{"compound": "a-InGaZnO (In:Ga:Zn = 1:3:6)", "system": "Zn atom (bonded to 4 O at 1.92 to 2.09 Å), undefected host, quenched structure no. 3", "method": "LAK on r2SCAN geometries", "remark": "such values missed their lab check; a learned potential made the glass", "⁶⁷Zn quadrupole coupling C_Q (eQV_zz/h) [MHz]": -24.7}
{"compound": "amorphous InGaZnO4 of low density (4.75 g/cm³)", "system": "Zn atom (bonded to 3 O; 3.21 Å from the defect) at an O vacancy holding one H (charge +1; as H on metal; the missing O was bonded to 1 In and 2 Ga; nearest metals In at 2.0 Å, Ga at 2.7 Å, Ga at 2.9 Å, Zn at 3.2 Å and Zn at 3.3 Å)", "method": "LAK on r2SCAN geometries", "remark": "such values missed their lab check; a learned potential made the glass; includes a lasting rearrangement of the glass", "⁶⁷Zn quadrupole coupling C_Q (eQV_zz/h) [MHz]": 44.3}
{"compound": "a-Ga-Zn-O (cation ratio Ga:Zn = 1:5)", "system": "Zn atom (with a share of the trapped electrons; neighbours O at 1.92, 1.96 and 2.31 Å; nearest metal Ga at 2.60 Å; 1.61 Å from the defect) at an O vacancy (charge 0; the missing O was bonded to 1 Ga and 2 Zn; nearest metals Ga at 1.6 Å, Zn at 1.6 Å, Zn at 1.7 Å, Zn at 3.2 Å and Ga at 3.3 Å)", "method": "LAK on r2SCAN geometries", "remark": "such values missed their lab check; a learned potential made the glass", "⁶⁷Zn quadrupole coupling C_Q (eQV_zz/h) [MHz]": 28.3, "quadrupolar asymmetry": 0.12}
{"compound": "amorphous In-Ga-Zn oxide (In:Ga:Zn = 1:1:2)", "system": "Zn atom (bonded to 4 O at 1.90 to 2.22 Å), defect-free, quenched sample 1", "method": "LAK on r2SCAN geometries", "remark": "such values missed their lab check; a learned potential made the glass; the sign means little, as η is near 1", "⁶⁷Zn quadrupole coupling C_Q (eQV_zz/h) [MHz]": 29.6}
{"compound": "a-InGaZnO (In:Ga:Zn = 5:1:6)", "system": "Zn atom (bonded to 4 O; to 5 O without the defect; 3.53 Å from the defect) at interstitial H (charge -1; as a hydroxyl; nearest metals In at 2.6 Å, Zn at 2.6 Å, In at 2.7 Å, Zn at 2.7 Å and In at 2.8 Å)", "method": "r2SCAN", "remark": "such values missed their lab check; a learned potential made the glass; the structure isn't a minimum in HSE06; it may ionize in a larger cell; metals trap two of the electrons, and in HSE06 such forms are almost never as stable as charge +1", "⁶⁷Zn quadrupole coupling C_Q (eQV_zz/h) [MHz]": -21.2, "quadrupolar asymmetry": 0.28}
{"compound": "a-InGaZnO (In:Ga:Zn = 3:1:1)", "system": "Zn atom (bonded to 5 O; 3.04 Å from the defect) at an O vacancy (charge +2; the missing O was bonded to 2 In and 2 Zn; nearest metals In at 2.2 Å, In at 2.3 Å, Zn at 2.4 Å, Zn at 2.8 Å and Zn at 3.0 Å)", "method": "r2SCAN", "remark": "such values missed their lab check; a learned potential made the glass", "⁶⁷Zn quadrupole coupling C_Q (eQV_zz/h) [MHz]": -23.6, "quadrupolar asymmetry": 0.78}
{"compound": "amorphous In-Ga-Zn oxide (In:Ga:Zn = 5:1:3)", "system": "Zn atom (bonded to 5 O at 1.99 to 2.20 Å), defect-free, quenched sample 3", "method": "LAK on r2SCAN geometries", "remark": "such values missed their lab check; a learned potential made the glass", "⁶⁷Zn quadrupole coupling C_Q (eQV_zz/h) [MHz]": 13.0}
{"compound": "a-In-Zn-O (cation ratio In:Zn = 1:2)", "system": "Zn atom (bonded to 4 O at 1.95 to 1.98 Å), undefected host, quenched structure no. 2", "method": "r2SCAN", "remark": "such values missed their lab check; a learned potential made the glass", "⁶⁷Zn quadrupole coupling C_Q (eQV_zz/h) [MHz]": 30.2, "quadrupolar asymmetry": 0.21}
{"compound": "a-In-Zn-O (cation ratio In:Zn = 1:3)", "system": "Zn atom (bonded to 4 O at 1.94 to 2.02 Å) (the 2nd highest in coupling of 3 such), undefected host, quenched structure no. 4", "method": "HSE06 on r2SCAN geometries", "remark": "such values missed their lab check; a learned potential made the glass", "⁶⁷Zn quadrupole coupling C_Q (eQV_zz/h) [MHz]": 16.6}
{"compound": "a-InGaZnO (In:Ga:Zn = 2:1:2)", "system": "Zn atom (bonded to 6 O at 2.00 to 2.49 Å), undefected host, quenched structure no. 3", "method": "r2SCAN", "remark": "such values missed their lab check; a learned potential made the glass", "⁶⁷Zn quadrupole coupling C_Q (eQV_zz/h) [MHz]": 13.9, "quadrupolar asymmetry": 0.85}
{"compound": "a-InGaZnO (In:Ga:Zn = 3:1:2)", "system": "Zn atom (neighbours O at 1.97, 1.99 and 1.99 Å; H at 1.63 Å; nearest metal Zn at 2.84 Å; 1.63 Å from the defect) at interstitial H (charge -1; as H on metal; nearest metals Zn at 1.6 Å, Zn at 1.7 Å, Ga at 3.1 Å, In at 3.3 Å and In at 3.3 Å)", "method": "r2SCAN", "remark": "such values missed their lab check; a learned potential made the glass; usually not the lowest form at this charge; the sign means little, as η is near 1", "⁶⁷Zn quadrupole coupling C_Q (eQV_zz/h) [MHz]": 13.0, "quadrupolar asymmetry": 0.92}
{"compound": "a-InGaZnO (In:Ga:Zn = 2:1:3)", "system": "Zn atom (bonded to 4 O; 3.53 Å from the defect) at interstitial H (charge +1; as a hydroxyl; nearest metals In at 2.3 Å, Zn at 2.5 Å, In at 2.6 Å, Zn at 3.0 Å and In at 3.1 Å)", "method": "LAK on r2SCAN geometries", "remark": "such values missed their lab check; a learned potential made the glass; the sign means little, as η is near 1", "⁶⁷Zn quadrupole coupling C_Q (eQV_zz/h) [MHz]": 9.4}